crystal & system & functional & average Te–host bond length in the topmost atomic layer [Å] & mean Te–host bond distance with Te in the 2nd atomic layer [Å] & average Te–host bond length for Te in the third atomic layer [Å] & average Te–host bond length in the fourth layer [Å] & mean distance from tellurium in the sixth atomic layer to its bonded host neighbours [Å] \\
\hline
clean InAs(110) & neutral Te atom on As's site, 1.57 nm² cell & r2SCAN+rVV10 & 2.87 & 2.89 & 2.90 & 2.88 & 2.88 \\